Calculated properties

- Ti2TaSi6 (space group C222): SCAN+rVV10 cell volume per atom 14 Å3/atom
- Pb3HgSTe3 (space group R3m): r2SCAN E_form -0.4 eV/atom